{"formula": "Re₄Fe₂CoNi₃", "sg": "P4mm, #99", "xc": "MACE-MPA-0 (machine-learned potential)", "lowest optical phonon at the zone centre (negative if imaginary) [cm⁻¹]": 67.07}
{"formula": "Fe₂PtAl₃", "sg": "P4/mmm, #123", "xc": "PET-OMat-S (machine-learned potential)", "lowest optical phonon at the zone centre (negative if imaginary) [cm⁻¹]": 103.9}
{"formula": "ordered SbGaS₂.₅Se₀.₅", "sg": "C2, #5", "xc": "PBEsol", "lowest optical phonon at the zone centre (negative if imaginary) [cm⁻¹]": 34.61}
{"formula": "Nb3Ru4Cu", "sg": "I4/mmm", "xc": "PET-OMat-S (machine-learned potential)", "lowest optical phonon at the zone centre (negative if imaginary) [cm⁻¹]": 75.25}
{"formula": "CdWN₂", "sg": "P6₃/mmc, #194", "xc": "MACE-MPA-0 (machine-learned potential)", "remark": "doubtful: it relaxed to a cell whose proportions differ from the given one's by over 8%", "lowest optical phonon at the zone centre (negative if imaginary) [cm⁻¹]": -49.89}
{"formula": "La₂SnBr₂", "sg": "P3̄m1, #164", "xc": "r2SCAN+D3(BJ)", "lowest optical phonon at the zone centre (negative if imaginary) [cm⁻¹]": 58.55}
{"formula": "LuCrRh6", "sg": "P4/mmm", "xc": "MACE-MPA-0 (machine-learned potential)", "lowest optical phonon at the zone centre (negative if imaginary) [cm⁻¹]": 89.37}
{"formula": "Mn₂Ni₃Au₃", "sg": "Pmmm, #47", "xc": "PBEsol", "lowest optical phonon at the zone centre (negative if imaginary) [cm⁻¹]": 82.67}
{"formula": "Fe₂PtPdNi₄", "sg": "P4/mmm, #123", "xc": "EAM (force field)", "lowest optical phonon at the zone centre (negative if imaginary) [cm⁻¹]": 102.6}
{"formula": "GdAlH₆", "sg": "R3̄m, #166", "xc": "PET-OMat-S (machine-learned potential)", "lowest optical phonon at the zone centre (negative if imaginary) [cm⁻¹]": -161.2}
{"formula": "SrFe₂ZrO₆", "sg": "P4/mmm, #123", "xc": "rigid-ion Morse (force field)", "lowest optical phonon at the zone centre (negative if imaginary) [cm⁻¹]": -183.4}
{"formula": "Sc₄Pd₃In", "sg": "R3̄m, #166", "xc": "PET-OMat-S (machine-learned potential)", "lowest optical phonon at the zone centre (negative if imaginary) [cm⁻¹]": 25.11}